rocksalt NaCl [Fm-3m, cubic] by PBE+D3(BJ) -> Poisson's ratio ν_H in the Hill approximation 0.253, longitudinal wave velocity of the polycrystalline aggregate 4.736 km/s, v_t (polycrystal) 2.723 km/s, Debye temperature from elastic constants 323.3 K [measured: Poisson's ratio 0.25 (298 K), longitudinal speed of sound 4.56 km/s (300 K, isotropic average from single-crystal constants), transverse speed of sound 2.58 km/s (298 K, isotropic medium value), Debye temperature 281 K (298 K, calorimetric, room temperature fit)]
Ba2TiSnO6 [P4/mmm, tetragonal], on the lattice of Sr2TiSnO6 by PW91 -> calculated min. direct gap 2.228 eV
Mn6Ti2C5 [R-3m, rhombohedral] by PBE -> largest single-site spin moment (m_max) 1.540 Bohr magnetons
Lu2GaAlO6 [C2/m, monoclinic] by PBE (remark: doubtful: it includes the strain energy of another functional's geometry) -> formation energy -2.8 eV per atom
ordered Ti0.5Zr0.5C [P4/nmm, tetragonal], on the lattice of HfZrC2 by r2SCAN (remark: doubtful) -> electronic density of states near the Fermi level (within about 0.2 eV) 0.138 states/eV per atom
Ru3PtPdNi [Pmm2] by PBE -> electronic density of states near the Fermi level (within about 0.2 eV) 1.524 states/eV per atom
AuCuP [P4/nmm, tetragonal] by PBE -> volume per atom 16 Å³ per atom
VI2 [P-3m1, trigonal] by LDA -> hole effective mass (harmonic mean over directions) 1.331 m_e, arithmetic mean of the Voigt and Reuss shear moduli 14.11 GPa, Hill-averaged Young's modulus 35.46 GPa, elastic modulus C11 70.30 GPa, elastic modulus C12 19.95 GPa, elastic modulus C13 11.33 GPa